Simulation summary

When Ti3Nb2Cu5 (P3m1, No. 156) (at 10 GPa) is calculated with GGA-PBEsol, the atomic volume is 13.5 A^3/atom. When K3Cl2Br (P-6m2, No. 187) (P-6m2 order with 25% unlike pairs) is calculated with MACE-MPA-0+D3(BJ) (machine-learned potential), the atomic volume is 32.7 A^3/atom. When CdGa2Pb2 (Cmmm, No. 65) is calculated with r2SCAN+D3(BJ), the atomic volume is 25.3 A^3/atom. We ran GGA-PBEsol on GaInBN3 (P3m1, No. 156) and found that its atomic volume is 10.8 A^3/atom. We ran rSCAN on half-Heusler TiNiGe and found that its atomic volume is 14.7 A^3/atom. When ordered KTa0.5Nb0.5O3 (P4mm, No. 99) (+1.6% biaxial strain in the (001) plane) is calculated with PET-MAD-S 1.6+D3(BJ) (machine-learned potential), the atomic volume is 13.0 A^3/atom. When ordered ZrGe0.5Si0.5O4 (Cmm2, No. 35) is calculated with rigid-ion Morse (force field), the atomic volume is 10.8 A^3/atom. We ran GGA-PBE on KSrLaTeO6 (F-43m, No. 216) and found that its atomic volume is 15.4 A^3/atom.